DFT results

At the r²SCAN molecular dynamics level, the recoil ejection of Cu from the surface of H-modified Cu(111) (4.6 H nm⁻² added to the bare surface) (outward kick perpendicular to the surface on the Cu atom (9 Cu-Cu plus 2 Cu-H surface bonds, 0.91 Å below the top atom), 0.66 nm² supercell at 0 K, one trajectory after 5.359 eV recoil) shows a Cu restoring force (t = 13.99 fs) of 0.73 eV/Å, a Cu restoring force (t = 27.19 fs) of 1.17 eV/Å, a Cu restoring force (t = 40.39 fs) of 1.73 eV/Å, a Cu restoring force (t = 55.79 fs) of 2.09 eV/Å, a Cu restoring force (t = 73.39 fs) of 2.20 eV/Å and a Cu restoring force (t = 97.59 fs) of 1.62 eV/Å.